Simulation summary

Calculations on MgLa2TiO6 in P4/mmm with TPSS yield a directionally averaged hole effective mass (harmonic mean) of 0.989 m₀.